Task: estimate the DFT-PBEsol result for K2CaBr4 (space group I4/mmm).
Answer: electron effective mass 0.38 m_0

Q: What does WC give for trigonal NaLiZnS<sub>2</sub> (space group P3m1, #156) (+1.5% equibiaxial strain in (0001))?
A: The electron effective mass is 0.20 m_0.

Task: estimate the DFT-PBEsol result for orthorhombic Cd<sub>3</sub>MgS<sub>2</sub>Te<sub>2</sub> (space group Pmm2, #25) (-0.8% equibiaxial strain in (100)).
Answer: electron effective mass 0.10 m_0

Task: estimate the DFT-PBEsol result for rhombohedral Ga<sub>6</sub>AlP<sub>6</sub>As (space group R3m, #160).
Answer: electron effective mass 0.35 m_0

Q: What does PBEsol+D3(BJ) give for AsGaO2S (space group P4mm)?
A: The electron effective mass is 0.25 m_0.

Task: estimate the DFT-r2SCAN result for monoclinic InGa<sub>4</sub>N<sub>5</sub> (space group Cm, #8) (at 6 GPa).
Answer: electron effective mass 0.15 m_0

Task: estimate the LDA+SOC result for cubic Xe (space group Fm-3m, #225) (remark: doubtful: the result may owe much to the strain of another method's geometry).
Answer: electron effective mass 0.44 m_0

Q: What does r2SCAN+D3(BJ) give for monoclinic C<sub>6</sub>H<sub>6</sub>F<sub>8</sub>O<sub>6</sub> (space group C2/c, #15) (at 4 GPa) (remark: doubtful)?
A: The electron effective mass is 3.38 m_0.